{"compound": "BaSrPd2Zn2", "space_group": "P-3m1, No. 164", "system": "In_Zn defect, 1 out of 8", "method": "optB88-vdW", "electronic DOS in a window of about ±0.4 eV centered on the Fermi energy [states/eV per atom]": 0.427}
{"compound": "HfZrRuRh", "space_group": "F-43m", "system": "neutral Hf vacancy, 32-atom cell", "method": "r²SCAN+SOC", "electronic DOS in a window of about ±0.4 eV centered on the Fermi energy [states/eV per atom]": 0.632}
{"compound": "MnCoGe", "space_group": "P6_3/mmc, No. 194", "system": "vanadium on the manganese site, 8.33% V doping", "method": "v2-sregTM", "remark": "doubtful", "electronic DOS in a window of about ±0.4 eV centered on the Fermi energy [states/eV per atom]": 0.747, "spin polarisation of the electronic states near the Fermi level [%]": -11.86, "net spin magnetisation per cell [μB]": 34.05, "largest on-site spin moment [μB]": 2.827}
{"compound": "Ti2MoPd", "space_group": "P4/mmm", "method": "HSE06", "electronic DOS in a window of about ±0.4 eV centered on the Fermi energy [states/eV per atom]": 0.495}
{"compound": "ZrCo4Au", "space_group": "F-43m, No. 216", "system": "neutral V_Au defect, 24-atom supercell", "method": "r²SCAN+rVV10", "electronic DOS in a window of about ±0.4 eV centered on the Fermi energy [states/eV per atom]": 0.937, "spin polarisation of the electronic states near the Fermi level [%]": -56.24, "largest on-site spin moment [μB]": 1.795}
{"compound": "Ru6TaMo5Ni4", "space_group": "Fmm2, No. 42", "method": "r2SCAN", "electronic DOS in a window of about ±0.4 eV centered on the Fermi energy [states/eV per atom]": 0.807, "energy relative to the composition-weighted average of Ru3Mo3Ni2 and Ru3Ta3Ni2 in their P4mm forms [meV/atom]": -6.187}
{"compound": "La5In2As", "space_group": "I4/mcm", "system": "Sb substituting for As, 1 in 4", "method": "HSE06", "electronic DOS in a window of about ±0.4 eV centered on the Fermi energy [states/eV per atom]": 0.765}
{"compound": "L12 Ni3Fe", "space_group": "Pm-3m, No. 221", "system": "Mo_Fe defect, 25% Mo doping", "method": "PBEsol", "electronic DOS in a window of about ±0.4 eV centered on the Fermi energy [states/eV per atom]": 0.981, "spin polarisation of the electronic states near the Fermi level [%]": -46.55, "net spin magnetisation per cell [μB]": 14.13, "largest on-site spin moment [μB]": 3.013}
{"compound": "Y2Zn5Si", "space_group": "P2_1/m, No. 11", "system": "neutral O_i defect, 32-atom supercell", "method": "PBEsol", "electronic DOS in a window of about ±0.4 eV centered on the Fermi energy [states/eV per atom]": 0.350}
{"compound": "Zr4AuN3", "space_group": "P6_3/mmc, No. 194", "method": "r2SCAN", "electronic DOS in a window of about ±0.4 eV centered on the Fermi energy [states/eV per atom]": 0.395}
{"compound": "MgTi3C", "space_group": "Pm-3m, No. 221", "method": "optB86b-vdW", "electronic DOS in a window of about ±0.4 eV centered on the Fermi energy [states/eV per atom]": 0.673}
{"compound": "Nb3Ir4Zn", "space_group": "P4/mmm", "system": "Ni substituting for Ir (next to 4 Ir and 8 Nb), 1 in 16", "method": "r²SCAN+rVV10", "electronic DOS in a window of about ±0.4 eV centered on the Fermi energy [states/eV per atom]": 0.731}